First-principles data

The (100) surface of ScTaB2 (Pmn21) (9.4 Å film) was studied in revPBE, where its DOS within ~0.2 eV of EF equals 0.536 states/eV per atom. Within DFT (PBE), a neutral vacant arsenic site (site 1 of 2) in Al₃PAs₂ (Cc, no. 9) (calculated in a cell of 36 atoms) (remark: doubtful: the moment doesn't fit the electron count, so bands are partly filled on this k-mesh) is found to have a calculated largest energy gap near the Fermi level of 0.804 eV and a calculated E_gap (HOMO-LUMO) of 0.000 eV. An ultrathin sheet of ordered GeS₀.₅Se₀.₅ (Pmc2₁, no. 26) (2-layer-thick film) was studied in rev-vdW-DF2, where its mean NN distance equals 2.480 Å, its geometric thickness (center to center of the outermost atoms) equals 7.998 Å and its average spacing between adjacent layers equals 5.371 Å. A neutral Be vacancy in BeO (P42/mnm) (32-atom cell, O-rich) was studied in DFT (PBEsol), where its E_f equals 3.27 eV. SiGe3 (Cmcm) was studied in r2SCAN meta-GGA, where its average volume per atom equals 22.0 A^3/atom. Within DFT (PBE), a neutral N vacancy (site 3 of 4) in In3AlN4 (R3m) (32-atom cell, from the pure elements) is found to have an E_f of 1.91 eV. Within r²SCAN+D3(BJ), TaSnS₂Se₂ (Pm, no. 6) is found to have an average volume per atom of 23.8 A^3/atom. Within DFT-LDA, HfTiNbN₃ (Imm2, no. 44) is found to have a DOS within ~0.4 eV of EF of 0.372 states/eV per atom. Within LAK, molybdenum replacing tungsten in delta-WN (1-in-18 replacement) is found to have a DOS within ~0.4 eV of EF of 0.514 states/eV per atom. Measurements on TiO2 (rutile, P42/mnm) find an electron affinity of 4 eV (single crystal, derived from Au barrier height, assuming effective mass 9 m0, Au Schottky barrier). Within DFT (PBEsol), the (100) surface of rutile TiO2 (P42/mnm) (6.9 Å film) is found to have an electron affinity of 5.67 eV. An ultrathin sheet of Ge₃Sb₆Se₂STe₉ was studied in HSE06 hybrid DFT (remark: doubtful: it includes the strain energy of another functional's geometry), where its enthalpy of mixing from the two-dimensional end members GeSb₂SeTe₃ and GeSb₂STe₃ of the same structure type equals 2.002 meV/atom. Measurements on bulk SiC (4H, P63mc) find a band gap of 3.27 eV (indirect, exciton gap). The (10-10) surface of 4H-SiC (P63mc) (10.7 Å film, hydrogen-capped) was studied in PBE0@PBE, where its calculated bandgap equals 4.22 eV.